First-principles data

* PtSi growth on Si-terminated PtSi(011) (unit cell with b < a < c) by thermal ALD with Pt(CH3)2(CO)2 dosed first and Si3H8 second, doses: 10 Pa for 2 s then 100 Pa for 10 s, with 5 s purges: a mean-field microkinetic model on rev-vdW-DF2 (worse than guessing on published processes) (remark: this model missed its lab check; growth from the precursor alone may be false; the model has no sink for the precursor's carbon, so any that stays limits growth; saturation is unsure, as dense layers rebuild the surface; no growth of PtSi, with solid C favoured; that may be false, as this functional puts deposition too far uphill; not yet steady) net Pt atom uptake per ALD cycle at 200 °C 0.011 atoms/nm², net Si atom uptake per ALD cycle at 200 °C 0.011 atoms/nm²